Compound & Case & Theory & Remark & Result \\
\hline
amorphous SiO$_2$ surface bearing 4.1 OH groups per nm² & reaction [C2H3O2]* + HfCp(OMe)3 → OMe* + [C2H3O2]Hf(C5H5)(OMe)2 (HfCp(OMe)3 = (cyclopentadienyl)trimethoxohafnium) at a full inhibitor layer of acetic acid (bound by AcOH + OH* → C2H3O2* + H2O; 3.4 per nm²), less one molecule per cell,, 1.45 nm² periodic slab model & rev-vdW-DF2//r²SCAN+rVV10 & not checked against measurements; one patch of a glass that a learned potential made; the slab has a lower form & transition-state energy referenced to the reactants at infinite separation 0.17 eV; barrier height measured from the adsorbed state 1.06 eV; energy change of reaction from isolated reactants to adsorbed products -0.66 eV; net reaction energy with reactants and products at infinite separation -0.35 eV \\
water molecule taken up intact or as two OH groups by a loosely packed amorphous InGaZnO$_4$ network of density 5.53 g/cm³ & charge 0, as two hydroxyls, with O bonded to Ga at 1.97 Å, Zn at 2.01 Å, and O bonded to Ga at 1.90 Å, Ga at 1.91 Å & DFT (r2SCAN) & a learned potential made the glass & maximum harmonic wavenumber ν̃_max of the defect atoms, host held fixed 3693 cm-1; average Bader charge of those O atoms -1.27 e \\